When copper indium diselenide in #31 is calculated with PBE+D3(BJ)+U (remark: doubtful: it includes the strain energy of another functional's geometry), the total energy with respect to the I-42d-ordered phase is 52.38 meV per atom. We ran PBE+rVV10L on CuAu-type copper gallium diselenide (remark: doubtful: it includes the strain energy of another functional's geometry) and found that its total energy with respect to the I-42d-ordered phase is 9.979 meV per atom. When ordered InP0.5As0.5 in #25 is calculated with MACE-MPA-0+D3(BJ) (machine-learned potential), the total energy with respect to the I-42d-ordered phase is 7.899 meV per atom. When MgCdSe2 in Pmn21 is calculated with PBE+D3 (remark: doubtful: it includes the strain energy of another functional's geometry), the total energy with respect to the I-42d-ordered phase is 0.055 meV per atom. When copper gallium sulfide in #40 is calculated with LAK (remark: doubtful: it includes the strain energy of another functional's geometry), the total energy with respect to the I-42d-ordered phase is 55.68 meV per atom. When zinc silicon phosphide in #25 is calculated with HSE06 (remark: doubtful: it includes the strain energy of another functional's geometry), the total energy with respect to the I-42d-ordered phase is 54.28 meV per atom.